Ru(0001), with a quarter layer of O in hcp hollows (2×2), surface Ru atom (bonded to 9 Ru, and to C of the adsorbate; 1.1 Å below the adsorbate-free surface's top heavy atom) beside intact adsorbed CO, coverage 0.99 per nm² by r2SCAN+rVV10 => min. Ru-Ru bond distance 2.65 Å, longest Ru-Ru bond distance 2.71 Å, length of the Ru-C bond to the adsorbed species 1.89 Å